Simulation summary

When the gas-phase dissociative ionization e⁻ + Mo(allyl)(CO)2 → Mo(allyl)(CO) + CO⁺ + 2 e⁻ is calculated with B2GP-PLYP-D3(BJ)//ωB97X-D3(BJ) (remark: not checked against measurements; a ground state's spin is unsure; spin-contaminated), the thermochemical threshold energy at 0 K is 15.95 eV.